Calculations on B-gadolinium oxide with DFT (r2SCAN) yield a D$_{calc}$ of 8.32 g/cc and an E$_{coh}$ of 7.01 eV per atom. As measured, it has a density of 8.298 g/cm³ (monoclinic).

With DFT (r2SCAN), we obtain for rhombohedral CaFeC$_2$N$_2$ in R-3m a maximum on-site magnetic moment of 2.22 μB, a volume magnetization μ$_{0M}$ of 0.00 T, a Fermi-level spin polarization magnitude of 0.0 % and an E(lowest non-FM order) − E(FM) of -19 meV per magnetic atom.

Calculations on rhombohedral Mg$_2$PbI$_6$ in R-3 with vdW-DF-cx yield an average volume per atom of 36.8 Å³ per atom.

With DFT (r2SCAN), we obtain for orthorhombic MnReSi in Pnma a magnetic polarization (J = μ_0M) from r2SCAN of 0.00 T.